First-principles data

Q: What does DFT-r2SCAN give for a neutral Pb_i center in trigonal PbPoMnO6 (#149) (27-atom supercell)?
A: The displacement d_max of the most displaced host atom is 0.402 Å.

Task: estimate the DFT-r2SCAN result for a neutral B_i center in tetragonal Mg2RuPt9 (#123) (24-atom supercell).
Answer: displacement d_max of the most displaced host atom 0.174 Å